First-principles data

DD-PBE0 on HSE06 geometries run on gallium nitride (GaN), In_Ga–V_Ga pair, charge 0, spin 3/2, about Cs symmetry, nucleus: In with 4 N at 2.06 to 2.15 Å, part of the defect, 3.22 Å from the atom with the most spin (remark: the isotropic part lacks core polarization) finished: isotropic hyperfine coupling constant a_iso for ¹¹⁵In = -26.3 MHz, b(¹¹⁵In) (A∥ = a + 2b) = 0.91 MHz